formula  symmetry  system  theory  calculated band gap [eV]  measured
Pd₃PtW₂  #25  -  hybrid DFT (HSE06)  0.00  -
NbTaSiGe  #25  -  hybrid DFT (HSE06)  0.00  -
Zn₃Cd₂O₅  #8  +1.2% uniaxial strain along [100]  hybrid DFT (HSE06)  1.63  Cd0.4Zn0.6O (alloy, wurtzite, P63mc): optical gap 2.95 eV (direct, electrodeposited polycrystalline film, optical transmission)
chalcopyrite SnZnN₂  #122  +1% uniaxial strain along [001]  hybrid DFT (HSE06)  1.15  -
AlRu₄Ta₃  #65  -  DFT (PBEsol)  0.00  -
La₂SrS₂F₄  #139  -1% biaxial strain in the (001) plane  GW (G0W0@HSE06)  3.55  -
Al₂AgLiTe₄  #121  -  DFT (r2SCAN)  1.63  -
Al₅Ag₃  #187  -  hybrid DFT (HSE06)  0.00  -
omega-Ti  -  +1.5% uniaxial strain along [0001]  HSEsol  0.00  unstrained Ti (P63/mmc): band gap 0 eV (a metal, no gap)
TlRbI₂O₆  #6  -  hybrid DFT (HSE06)  4.05  -
zinc blende BeS  #216  -  DFT (LDA)  3.85  band gap 5.5 eV
ZnHfZr  #107  on the lattice of ZrTiZn  hybrid DFT (HSE06)  0.00  -
Mg2Zn3Se5  R3m  -  revM06  4.26  -
AlGa₂PSb₂  #44  on the lattice of Ga2AlPAs2  hybrid DFT (HSE06)  0.95  -
PtHg2Zn3  P4/mmm  -  HISS  0.00  -
2H-WSe2  P63/mmc  +1.5% biaxial strain in the (0001) plane  hybrid DFT (HSE06)  1.40  WSe2 (P63/mmc): band gap 1.2 eV (n-type)
gamma′-GaSe  -  -4.5% biaxial strain in the (0001) plane, other dimensions held  HSEsol  2.13  unstrained GaSe (layered): band gap 2.05 eV
SbAlF₆  #148  -  WC  4.67  -
VHfSe₄  #10  -  r2SCAN+D3(BJ)  0.00  -
SnTiS₂Se₂  #1  -  optB88-vdW  0.00  -
HgCd₃SSe₂Te  #8  -  DFT (r2SCAN)  0.67  -
Al4O4I3Br  Cm  on the lattice of Sc4O4I3Br  DD-r2SCANH+SOC  3.78  -
SnIrMgLi  #216  -  revTPSS  0.00  -
GeSi₉  #160  -  DFT (PBEsol)  0.42  -